Computed values

With r²SCAN, we obtain for cubic AlFe4Y [F-43m, no. 216] an yttrium electric field gradient (Vzz) of 0.00 ×10²¹ V/m², an iron electric field gradient (Vzz) of -7.99 ×10²¹ V/m², an EFG asymmetry parameter η at the Fe site of 0.00 and an aluminum electric field gradient (Vzz) of 0.00 ×10²¹ V/m².
With r²SCAN, we obtain for tetragonal ZnNi9Nb2 [P4/mmm, no. 123] a niobium electric field gradient (Vzz) of 1.17 ×10²¹ V/m², an EFG asymmetry parameter η at the Nb site of 0.00, a magnitude of the Nb quadrupole coupling constant of 9.04 MHz, a maximum niobium nuclear quadrupole resonance (NQR) frequency of 1.51 MHz, a zinc electric field gradient (Vzz) of 0.35 ×10²¹ V/m² and an EFG asymmetry parameter η at the Zn site of 0.00.